{"formula": "rubidium sodium nickel phosphide RbNaNiP2", "sg": "Cmcm", "xc": "DFT-r2SCAN", "density [g/cm³]": 3.43, "energy above competing phases [meV/atom]": -16, "cohesive energy [eV/atom]": 3.22}
{"formula": "wurtzite AlAs", "xc": "r2SCAN+rVV10", "density [g/cm³]": 3.72, "energy above competing phases [meV/atom]": 6, "cohesive energy [eV/atom]": 4.00, "experiment": "AlAs (F-43m): cohesive energy = 3.78 eV per atom (bulk 3D crystal); AlAs (zincblende, F-43m): density = 3.717 g/cm³ (300 K)"}
{"formula": "Mn5Ge3N", "sg": "P6_3/mcm", "xc": "DFT-r2SCAN", "density [g/cm³]": 7.02, "cohesive energy [eV/atom]": 3.83, "states at Fermi level [per eV per atom]": 0.424}
{"formula": "SnClF", "sg": "Pnma", "xc": "DFT-r2SCAN", "density [g/cm³]": 4.10, "energy above competing phases [meV/atom]": -9, "cohesive energy [eV/atom]": 3.61}
{"formula": "MnAcSiF", "sg": "P4/nmm", "xc": "DFT-r2SCAN", "density [g/cm³]": 6.92, "energy above competing phases [meV/atom]": -16, "cohesive energy [eV/atom]": 4.98, "states at Fermi level [per eV per atom]": 0.06}
{"formula": "beryllium manganese fluoride Be2MnF6", "sg": "I4/mmm", "xc": "r2SCAN+U", "density [g/cm³]": 1.47, "energy above competing phases [meV/atom]": 87}
{"formula": "barium osmium boride BaOs2B2", "sg": "I4/mmm", "xc": "DFT-PBE", "density [g/cm³]": 9.64, "energy above competing phases [meV/atom]": 18, "cohesive energy [eV/atom]": 6.42, "states at Fermi level [per eV per atom]": 0.77}
{"formula": "ScLa3Sb2As3", "sg": "P6_3/mcm", "xc": "DFT-r2SCAN", "density [g/cm³]": 6.49, "energy above competing phases [meV/atom]": 90, "cohesive energy [eV/atom]": 4.71, "states at Fermi level [per eV per atom]": 0.29}